Compound, Space group, System, Method, Result
CdHg2ZnTe4, "P-4m2, no. 115", (110) plane strained biaxially by +2%, LDA, calculated energy band gap 0.00 eV
Mn2FeNi, "Pmm2, no. 25", -, LDA, average DOS within approximately ±0.4 eV of the Fermi level 1.240 states/eV per atom
Pb3MgSe4, "R-3m, no. 166", -, PBEsol, elastic constant C33 84.82 GPa; elastic constant C44 41.75 GPa; isotropic Poisson ratio (VRH) 0.284; longitudinal sound velocity vl (polycrystalline) 3.527 km s⁻¹; transverse acoustic velocity vT in polycrystalline form 1.938 km s⁻¹; elastic-constant Debye temperature TD 216.1 K
Sr3Ga2As4, C2/c, -, HSE06, cell volume per atom 27.1 Å³ per atom
Au2AgZn, P4/mmm, at 6 GPa, HSE06, cell volume per atom 16.0 Å³ per atom
Na2TeCl4I2, I4/m, -, r2SCAN-L, cell volume per atom 32.3 Å³ per atom
LiCdPTe4, "I-4, no. 82", uniaxial strain ε = -2.4% along [110], PBEsol, cell volume per atom 32.1 Å³ per atom
PrCoCuB2, "F222, no. 22", -, PBEsol+SOC, calculated energy band gap 0.00 eV